First-principles data

## Ta2Nb10Sn3As (Pmmm), Pb substituting for Sn (next to 10 Nb and 2 Ta), 1 in 6
r2SCAN+SOC results
substitution energy: 1.05 eV